{"compound": "splitting of surface-bound HCOOH into surface-bound HCOO and H on the ruthenium (0001) surface already carrying 1.3 ethylcyclopentadienyl ligands per square nanometer", "system": "slab cell with a surface area of 1.59 nm²", "method": "optB88-vdW//rev-vdW-DF2", "remark": "the same calculation in rev-vdW-DF2 missed its lab check on clean surfaces' barriers; the clean surface's cell may differ in width", "energy of the transition state less that on the clean surface, both relative to the gas [eV]": -0.10}
{"compound": "dissociation of adsorbed MoCl2 into adsorbed MoCl and Cl on Cl-precovered Mo(110) (7.1 Cl atoms per nm²)", "system": "slab cell with a surface area of 1.12 nm²", "method": "rev-vdW-DF2", "remark": "this method missed its lab check on clean surfaces' barriers; the saddle has no imaginary mode on a rigid slab; the layer rearranges into a higher form than its reference, and a lower one may exist", "energy of the transition state less that on the clean surface, both relative to the gas [eV]": 2.04}
{"compound": "BH(ads) → B(ads) + H(ads) on Rh(111) at 13.9 nm⁻² F precoverage", "system": "slab cell with a surface area of 1.01 nm²", "method": "r2SCAN+rVV10//rev-vdW-DF2", "remark": "the same calculation in rev-vdW-DF2 missed its lab check on clean surfaces' barriers; only an estimate, as no saddle converged; the slab's lower magnetic state isn't used", "energy of the transition state less that on the clean surface, both relative to the gas [eV]": 2.60}